Calculated properties

RaSrHf₂O₆ (Cmcm, no. 63) by r²SCAN, of the electrons alone, at long wavelengths => refractive index 2.061, birefringence 0.007
Cs2Ge2Br3Cl3 (P1) by r2SCAN => calculated band gap 3.98 eV
LiTaH₄ (I4₁/amd, no. 141), element: H by PET-MAD, harmonic, on a structure that the potential relaxed and DFT didn't => root-mean-square displacement of H along one axis at 298 K by a learned potential 0.125 Å
NaNbS₃ (Pna2₁, no. 33) by r²SCAN+rVV10 => mean electron effective mass 0.71 electron masses
Rb2Hg3Se4 (P-1) by G0W0 with spin-orbit coupling => calculated band gap 2.16 eV
rubidium lead trichloride (Cmcm, no. 63) by r²SCAN+rVV10 => net magnetic moment 0.00 μB per atom
Hg₃O (P1̄, no. 2) by r²SCAN+rVV10 => width of the hyperbolic range of photon energy 0.36 eV, chroma C* 3, lightness L* 78, redness a* 3, yellowness b* 2, least plasma energy over polarisations 0.71 eV
LiNbPd6 (P4/mmm) by r2SCAN => formation energy -0.39 eV per atom
MgAl₂HfN₄ (R3m, no. 160) by r2SCAN => formation energy -1.58 eV per atom
KBi (P4/mmm, no. 123) by r²SCAN+rVV10 => calculated band gap 0.00 eV
LiBePdBr₅ (Pm, no. 6) by r²SCAN+rVV10 => barrier to sliding 1.68 meV/Å², barrier to sliding, at the harder gap if there are two 1.68 meV/Å²
SrPd2Si2 (I4/mmm), wavelength: 633, thickness: 10 by PBE => chroma C* 21, share of sunlight that a flat surface absorbs 38 %, share of daylight that a film 10 nm thick passes 51 %, width of the hyperbolic range of photon energy 0.00 eV
cesium tetraperoxotantalate (I4̄2m, no. 121) by HSE06 => calculated band gap 5.44 eV
BaLaTi₂S₆ (P6̄m2, no. 187) by r²SCAN+rVV10 => asymmetry η of the gradient at Ti 0.00, quadrupole coupling of ⁴⁹Ti 29.11 MHz
LiSb (P4/mmm, no. 123) by r²SCAN, for the best-conducting or the mean polarisation => energy of the lowest plasmon for the best-conducting or the mean polarisation 3.83 eV
W₃Al₈ (C2/m, no. 12) by r2SCAN => density 7.77 g/cm³, cohesive energy 4.99 eV/atom, states at Fermi level 0.064 per eV per atom
chalcopyrite copper gallium telluride by r²SCAN with spin-orbit coupling => split-off energy of the valence edge in r2SCAN 0.550 eV, spin splitting at the valence edge in r2SCAN 1 meV, Rashba coefficient of the valence edge in r2SCAN 0.10 eV Å, share of the valence edge's spins on one axis in r2SCAN 50 %, overall share of the valence edge's spins on one axis in r2SCAN 50 %
calcium imide (P4/nmm, no. 129) by rev-vdW-DF2 => net magnetic moment 0.00 μB per atom
ordered Ta₀.₅Nb₀.₅B₂ (P6/mmm, no. 191) by anisotropic Eliashberg theory in PBEsol => superconducting temperature by anisotropic Eliashberg theory 9.8 K
PtCuBi (F4̄3m, no. 216) by r²SCAN+rVV10 => width of the hyperbolic range of photon energy 0.00 eV, chroma C* 5, lightness L* 75, redness a* 3, yellowness b* 4, least plasma energy over polarisations 6.38 eV
L12 ScIn₃ by r2SCAN => density 7.14 g/cm³, energy above competing phases -18 meV/atom, cohesive energy 3.20 eV/atom, states at Fermi level 0.52 per eV per atom
SrCaNF (R3m, no. 160) by DD-r²SCANH with spin-orbit coupling => excess of the least direct gap over the band gap by DD-r2SCANH 0.02 eV
Cs₃SbBr₆ (Fm3̄m, no. 225) by PBE => net magnetic moment 0.00 μB per atom
NbS2Br2 (C2/m) by r²SCAN+rVV10 => mean hole mass within the layers 4.16 mₑ